Simulation summary

- ordered Zr4Al0.5In0.5 (space group P4/m, tetragonal): optB88-vdW (remark: doubtful: it includes the strain energy of another functional's geometry) energy of mixing from Zr4Al and Zr4In in the I4/m structure -8.195 meV/atom
- Ga3InP2As2 (space group Cm, monoclinic): DFT-PBEsol energy of formation -0.31 eV/atom
- Zn4Cd2MgO7 (space group Cm, monoclinic), ε_biax = -0.5% in the (001) plane: DFT-HSE06 (remark: without LO-TO splitting) top optical phonon 563 cm-1
- Al2Fe7 (space group P-3m1, trigonal), ε_biax = +1.2% in the (0001) plane: optB88-vdW density of states within about 0.2 eV of the Fermi level 0.817 states/eV per atom, spin polarisation near the Fermi level -22.78 %, largest spin moment on one atom 2.371 μB